Simulation summary

Formula & System & Method & Remark & Result \\
\hline
bare wurtzite ZnO(10-10) & ordered monolayer of the thiol C12H26S (R-SH → RS* + H*, R = dodecyl, H* on a surface anion) & BEEF-vdW on rev-vdW-DF2 geometries & not checked against measurements; a small difference, which magnifies errors & reaction energy per added molecule (on going from 2.98 to 3.98 per nm², negative if favourable) -2.1 eV; reaction energy per added molecule (on going from 3.98 to 4.47 per nm², negative if favourable) -1.2 eV \\
bare α-Al2O3(0001) & ordered monolayer of the thiol C12H23F3S (R-SH → RS* + H*, R = 12,12,12-trifluorododecyl, H* on a surface anion) & BEEF-vdW on rev-vdW-DF2 geometries & not checked against measurements; a small difference, which magnifies errors & reaction energy per added molecule (on going from 2.56 to 3.41 per nm², negative if favourable) -2.2 eV \\
clean Mo(110) surface & inhibitor layer of pyridine (bound by pyridine → C5H4N* + ½ H2), simulation cell cross-section 1.54 nm² & RPBE//r2SCAN+rVV10 & r2SCAN+rVV10 missed its lab check on layers' densities and losses & reaction energy per added molecule (from 0 to 0.7 per nm²) -0.76 eV; reaction energy per added molecule (from 0.7 to 1.3 per nm²) -0.58 eV; reaction energy per added molecule (from 1.3 to 2 per nm²) -0.71 eV; reaction energy per added molecule (from 2 to 2.6 per nm²) -0.57 eV; reaction energy per added molecule (from 2.6 to 3.3 per nm²) -0.21 eV; reaction energy per added molecule (from 3.3 to 3.9 per nm²) -0.38 eV \\
bare Ta(110) surface & ordered monolayer of the thiol C8H18S (R-SH → RS* + ½ H2, R = octyl) & BEEF-vdW on rev-vdW-DF2 geometries & not checked against measurements; a small difference, which magnifies errors & reaction energy per added molecule (on going from 3.72 to 4.35 per nm², negative if favourable) -2.9 eV; reaction energy per added molecule (on going from 4.35 to 5.21 per nm², negative if favourable) -1.0 eV \\